Calculated properties

[a dielectric-dependent hybrid+SOC] interface of La0.5Bi0.5Ga0.5Sc0.5O3 with KTaO3 on a (001) BaTiO3 substrate: ΔE_v (La0.5Bi0.5Ga0.5Sc0.5O3 relative to KTaO3) = 0.934 eV, calculated energy gap of La0.5Bi0.5Ga0.5Sc0.5O3 = 3.845 eV, calculated energy gap of KTaO3 = 3.768 eV
[a dielectric-dependent hybrid+SOC] AgTa0.25Nb0.75O3/KTaO3 on AgTa0.25Nb0.75O3(001): ΔE_v (AgTa0.25Nb0.75O3 relative to KTaO3) = 0.856 eV, calculated energy gap of AgTa0.25Nb0.75O3 = 2.465 eV, calculated energy gap of KTaO3 = 3.830 eV
[a dielectric-dependent hybrid+SOC] PbSnO3/Sr0.5Ca0.5ZrO3 on PbSnO3(001): ΔE_v (PbSnO3 relative to Sr0.5Ca0.5ZrO3) = 1.071 eV, calculated energy gap of PbSnO3 = 3.003 eV, calculated energy gap of Sr0.5Ca0.5ZrO3 = 5.992 eV
[a dielectric-dependent hybrid+SOC] interface of KSbO3 with NaNbO3 on a (001) NaNbO3 substrate: ΔE_v (KSbO3 relative to NaNbO3) = -0.398 eV, calculated energy gap of KSbO3 = 1.745 eV, calculated energy gap of NaNbO3 = 3.531 eV
[HSE06+SOC] interface of In0.0625Al0.125Ga0.8125N with AlN on a (0001) GaN substrate (remark: this method failed a lab check: barrier for holes): ΔE_v (In0.0625Al0.125Ga0.8125N relative to AlN) = 0.512 eV
[HSE06+SOC] CdS0.5Te0.5/GaSb on AlSb(110): ΔE_v (CdS0.5Te0.5 relative to GaSb) = -1.157 eV, calculated energy gap of CdS0.5Te0.5 = 1.343 eV, calculated energy gap of GaSb = 0.441 eV
[a dielectric-dependent hybrid+SOC] interface of BaSn0.25Ti0.75O3 with KTa0.5Sb0.5O3 on a (001) BaSn0.25Ti0.75O3 substrate: ΔE_v (BaSn0.25Ti0.75O3 relative to KTa0.5Sb0.5O3) = 0.220 eV, calculated energy gap of BaSn0.25Ti0.75O3 = 3.471 eV, calculated energy gap of KTa0.5Sb0.5O3 = 4.678 eV
[a dielectric-dependent hybrid+SOC] interface of β-AlGaO3 with β-(Al0.25Ga0.75)2O3 on a (−201) β-AlGaO3 substrate (remark: this method failed a lab check: barrier for holes): ΔE_v (β-AlGaO3 relative to β-(Al0.25Ga0.75)2O3) = -0.167 eV
[a dielectric-dependent hybrid+SOC] interface of PbTiO3 with LaAl0.5Lu0.5O3 on a (001) SrTiO3 substrate: ΔE_v (PbTiO3 relative to LaAl0.5Lu0.5O3) = 1.018 eV, calculated energy gap of PbTiO3 = 2.410 eV, calculated energy gap of LaAl0.5Lu0.5O3 = 6.658 eV
[HSE06+SOC] In0.4375Al0.5625As0.5625P0.4375/InP on GaP0.4375Sb0.5625(001): ΔE_v (In0.4375Al0.5625As0.5625P0.4375 relative to InP) = -0.045 eV, calculated energy gap of InP = 1.403 eV
[HSE06+SOC] InAs/Hg0.4375Cd0.0625Mg0.5S0.4375Te0.5625 on InAs(110): ΔE_v (InAs relative to Hg0.4375Cd0.0625Mg0.5S0.4375Te0.5625) = 0.396 eV, calculated energy gap of InAs = 0.300 eV, calculated energy gap of Hg0.4375Cd0.0625Mg0.5S0.4375Te0.5625 = 1.274 eV
[a dielectric-dependent hybrid+SOC] interface of KNb0.75Sb0.25O3 with KTaO3 on a (001) KNb0.75Sb0.25O3 substrate: ΔE_v (KNb0.75Sb0.25O3 relative to KTaO3) = 0.002 eV, calculated energy gap of KNb0.75Sb0.25O3 = 3.199 eV, calculated energy gap of KTaO3 = 3.777 eV
[a dielectric-dependent hybrid+SOC] interface of Ba0.5Pb0.5Zr0.75Ti0.25O3 with LaAl0.5Lu0.5O3 on a (001) CaZrO3 substrate: ΔE_v (Ba0.5Pb0.5Zr0.75Ti0.25O3 relative to LaAl0.5Lu0.5O3) = 0.464 eV, calculated energy gap of Ba0.5Pb0.5Zr0.75Ti0.25O3 = 3.537 eV, calculated energy gap of LaAl0.5Lu0.5O3 = 6.455 eV
[HSE06+SOC] interface of In0.5625Al0.125Ga0.3125As0.75Sb0.25 with InAs on a (110) InAs substrate: ΔE_v (In0.5625Al0.125Ga0.3125As0.75Sb0.25 relative to InAs) = 0.204 eV, calculated energy gap of InAs = 0.300 eV
[a dielectric-dependent hybrid+SOC] interface of β-Al0.75In0.5Ga0.75O3 with β-Ga2O3 on a (001) β-Ga2O3 substrate (remark: this method failed a lab check: barrier for holes): ΔE_v (β-Al0.75In0.5Ga0.75O3 relative to β-Ga2O3) = 0.112 eV
[a dielectric-dependent hybrid+SOC] β-AlGaO3/β-Al0.25Ga1.75O3 on β-Al1.5In0.25Ga0.25O3(010) (remark: this method failed a lab check: barrier for holes): ΔE_v (β-AlGaO3 relative to β-Al0.25Ga1.75O3) = -0.045 eV